At the r2SCAN level, Co3PdSiGe3 in Cm shows a minimum atomic pair distance r_min of 2.218 Å. According to SCAN+rVV10, the (010) surface of Rb2TiF5 in Immm (15.8 Å film) (remark: doubtful: it includes the strain energy of another functional's geometry) has a surface formation energy of 0.45 J/m2. According to r2SCAN, the (010) surface plane of Au3O4 in P21/c (13.6 Å slab) has a surface formation energy of 0.91 J/m2. At the HSE06 level, Ca-site Lu in CdCaPH in P63mc (1-in-8 replacement) shows a calculated largest gap near EF of 1.701 eV and a calculated E_gap (HOMO-LUMO) of 0.000 eV. According to r2SCAN, Zn substituting for Pt in Pt2NiGa in P4/mmm (1 in 16) has a mean density of states in a window of roughly ±0.4 eV centred on EF of 0.694 states/eV per atom. At the BEEF-vdW level, the (110) surface plane of V2Ti in I4/mmm (10.7 Å slab) (remark: doubtful: it includes the strain energy of another functional's geometry) shows a surface formation energy of 2.26 J/m2. According to r2SCAN, the (100) surface of PdCu8 in I4/mmm (11.5 Å film) (remark: doubtful) has a mean density of states in a window of roughly ±0.2 eV centred on EF of 0.326 states/eV per atom. At the r2SCAN level, the (11-20) surface plane of In5NP3As in R3m (4.1 Å slab) shows an average nearest-neighbor distance of 2.376 Å, a separation of the film's two opposite outermost atomic planes of 3.010 Å and a minimum atomic pair distance r_min of 2.068 Å. At the HSE06 level, Ir-site Au (site 1 of 2) in Al16Ir7Ti6 in Fm-3m (1-in-7 replacement) shows a substitutional energy of 0.95 eV. According to r2SCAN, the (010) surface plane of Ru2WV3 in Cmmm (6.4 Å slab) has an average nearest-neighbor distance of 2.543 Å, a separation of the film's two opposite outermost atomic planes of 4.179 Å and a minimum atomic pair distance r_min of 2.518 Å. According to LDA, a sheet of TiSnPtS6 in R3 (1 layer) has a cleavage energy Ecl of 0.29 J/m2. At the r2SCAN level, the (100) surface plane of TlSe-type In0.5Ga0.5Te (4.1 Å slab) shows a calculated E_gap of 0.74 eV. At the optB88-vdW level, the (010) surface plane of Ir3ZrMg2 in Cmmm (13.4 Å slab) shows a work function φ of 4.77 eV. According to r2SCAN, the (100) surface plane of AcHO2 in P21/m (17.3 Å slab) has a surface formation energy of 0.55 J/m2. At the SevenNet-l3i5 (machine-learned potential) level, Se-site Br (site 2 of 2) in Y5SbSe4 in C2/m (1-in-20 replacement) shows a substitutional energy of 1.35 eV. According to PBEsol, LaB2C in R-3m has an E_f of -0.46 eV/atom. At the PET-OMat-S+D3(BJ) (machine-learned potential) level, Cd15Mg6Sb2Te19 in P1 (large pair separation) shows a pair binding energy (negative = bound) of 0.631 eV. At the r2SCAN+SOC level, the (110) surface of MgSc2Ir in P4/mmm (17.6 Å film) (remark: doubtful) shows a mean density of states in a window of roughly ±0.2 eV centred on EF of 0.575 states/eV per atom. According to MS2, Te substituting for Br (5-fold site) in CsBeBr3 in C2/m (1 in 24) (remark: doubtful: it includes the strain energy of another functional's geometry) has a substitutional energy of 2.84 eV. According to MS-PBEl, PtRu in R-3m (remark: doubtful: it includes the strain energy of another functional's geometry) has an E_f of 0.07 eV/atom. According to SevenNet-l3i5 (machine-learned potential), BaGa2Ge2 in P-3m1 has an E_f of -0.40 eV/atom. According to r2SCAN, a neutral Nb monovacancy (site 1 of 3) in Nb2TaC3 in C2/m (calculated in a cell of 36 atoms) has a mean outward displacement of first-shell atoms from the defect site of 0.035 Å and a max. displacement of host atoms of 0.119 Å. According to WC, a neutral Ta monovacancy in VNb3TaN5 in Amm2 (50 atoms per supercell, pure elements as reference) (remark: doubtful: it includes the strain energy of another functional's geometry) has a defect formation energy of 3.75 eV. According to SG4, SnY3Ge3 in Cmcm has a mean atomic volume of 22.4 A^3/atom.